DFT results

Formula & System & Functional & Remark & Quadrupole interaction constant eQV_zz/h for zirconium-91 [MHz] & ∫(ρ↑ − ρ↓) dV over the atom's Voronoi cell [electrons] \\
\hline
monoclinic ZrO₂ & complex formed by substitutional germanium on the zirconium site and substitutional scandium on the zirconium site (GeZr–ScZr), charge 0, spin 1/2, about C1 symmetry, nucleus: Zr with 7 O at 2.04 to 2.29 Å, 6.73 Å from the atom with the most spin & r2SCAN on HSE06 geometries & a lower, rearranged state exists & -24.2 & 0.000 \\